Computed values

Cu2AsO5 (space group Cmcm)
functional: r²SCAN
c-axis hole mass m$_{h}$,c: 3.7 m₀
hole effective mass along [010]: 10 m₀
a-axis hole effective mass: 23 m₀

MnTiB$_{2}$O$_{6}$ (space group R$\bar{3}$, No. 148)
functional: r²SCAN+U
m$_{h}$* (ab plane): 2.7 m₀
c-axis hole mass m$_{h}$,c: 3.9 m₀

PtSc$_{2}$Si$_{2}$ (space group P4/mbm, No. 127)
functional: r²SCAN
ħω_p: 2.15 eV
root mean square (RMS) electron velocity on the Fermi surface: 2.76 ×10⁵ m/s
product of resistivity and mean free path: 31.8 ×10⁻¹⁶ Ω m²
minimum plasma energy ħω_p: 1.92 eV
maximum Drude plasma frequency: 2.53 eV
resistivity–mean free path product along the best axis: 23.3 ×10⁻¹⁶ Ω m²

PdLa$_{2}$Ge (space group Amm2, No. 38)
functional: r²SCAN
maximum ρλ over the transport axes: 157 ×10⁻¹⁶ Ω m²

V$_{3}$SbO$_{9}$ (space group Cc, No. 9)
functional: r²SCAN
VB1–VB2 splitting: 0.00 eV

AuBa$_{4}$AsO (space group Cmcm, No. 63)
functional: r²SCAN+rVV10
formation energy per atom: -1.48 eV/atom

Cs2ZnGeTe4 (space group No. 121)
functional: r²SCAN+rVV10
m$_{h}$* (ab plane): 0.77 m₀
c-axis hole mass m$_{h}$,c: 0.84 m₀

CuNi$_{3}$Ca$_{3}$ (space group Cmcm, No. 63)
functional: r²SCAN
C$_{44}$: 30.2 GPa
C$_{55}$: 33.4 GPa
C$_{66}$: 29.7 GPa

Am$_{4}$LaN$_{5}$ (space group I4/m, No. 87)
functional: r²SCAN
formation energy per atom: -1.32 eV/atom

CsTlCaCl6 (space group P312)
functional: r²SCAN + spin-orbit coupling
valence-band spin splitting Δ$_{v}$: 12 meV
VB spin-splitting coefficient α: 0.07 eV Å
spin splitting Δ$_{CB}$: 0.00 meV

K$_{4}$TeO$_{5}$ (space group I4, No. 79)
functional: r²SCAN shifted to the HSE06 gap
static index of refraction (electronic only): 1.67
electronic contribution to the dielectric constant: 2.78
refractive index n (λ = 589 nm): 1.70
long-wavelength refractive-index anisotropy: 0.078
birefringence at 589 nm: 0.090
Abbe number: 33

Au$_{2}$BaF$_{12}$ (space group P1, No. 1)
functional: r²SCAN+rVV10
volume: 14.9 Å³ per atom

SrLa4Au5 (space group P4/mmm)
functional: r²SCAN
average QTAIM charge of Sr: 1.35 e
average QTAIM charge of La: 1.51 e
average QTAIM charge of Au: -1.48 e

anti-CdCl2-type Y$_{2}$C
functional: r²SCAN+rVV10
perceptual lightness L*: 65
CIELAB a*: 3
b*: 9
CIELAB chroma C*: 9

AgSCl (space group Cm)
functional: r²SCAN+rVV10
nearest-neighbour spacing d(S–S): 1.96 Å
nearest-neighbour Ag–S distance: 2.50 Å
nearest-neighbour Ag–Cl distance: 2.51 Å

Pd$_{9}$FeTe$_{2}$ (space group P4/mmm, No. 123)
functional: r²SCAN
volume: 16.0 Å³ per atom

PbLiNaBr$_{4}$ (space group Imma, No. 74)
functional: r²SCAN shifted to the HSE06 gap + spin-orbit coupling
static index of refraction (electronic only): 1.97
electronic contribution to the dielectric constant: 3.86
refractive index n (λ = 589 nm): 2.05
long-wavelength refractive-index anisotropy: 0.026
birefringence at 589 nm: 0.034
Abbe number: 14

PtMg$_{2}$Sr (space group Cmcm, No. 63)
functional: r²SCAN
bulk modulus K: 44 GPa

Al$_{16}$Ni$_{3}$Hf$_{4}$ (space group P4/mmm, No. 123)
functional: r²SCAN
optical absorption per unit volume of a small spherical particle in water between 400 and 700 nm: 13 μm²/μm³
optical absorption per unit volume of a small spherical particle in water between 700 and 1350 nm: 4.8 μm²/μm³

NiLu (space group Pnma, No. 62)
functional: r²SCAN
width of the energy range where the principal components of Re ε differ in sign: 0.00 eV
mean imaginary part of the interband dielectric function from 800 to 2500 nm: 41

Ca$_{3}$SiO$_{4}$Br$_{2}$ (space group P$\bar{1}$, No. 2)
functional: r²SCAN
electron band mass: 0.42 m₀

BaRhP$_{2}$O$_{8}$ (space group C2/m, No. 12)
functional: r²SCAN
maximum ρλ over the transport axes: 391 ×10⁻¹⁶ Ω m²
degree of transport spin polarisation: -100 %

Sb$_{3}$O$_{4}$F (space group P2$_{1}$/c, No. 14)
functional: HSE
theoretical band gap: 3.99 eV

CuGdCaSe$_{2}$S (space group Cmcm, No. 63)
functional: r²SCAN
Bader volume averaged over Ca sites: 14.3 Å³
Bader volume averaged over Gd sites: 16.5 Å³
Bader volume averaged over Cu sites: 13.9 Å³
Bader volume averaged over Se sites: 31.7 Å³
Bader volume averaged over S sites: 26.4 Å³